DFT results

crystal	space group	case	theory	computed band gap [eV]
RbBC	#194	-	SCAN	0.20
Ti2MnFeRu4	#139	-	HSE	0.00
GaAl3N3As	#38	-	HSE	0.00
TiCu2Al3	#6	-	optPBE-vdW	0.00
Ni2CuGa	P4/mmm	-	LDA (VWN)	0.00
antiperovskite Mn3SnN	#221	-	WC	0.00
CaO2	#71	(100) plane strained biaxially by -2.25%	HSE	4.12
Ti2N	#166	using the Hf2N cell parameters	HSE	0.00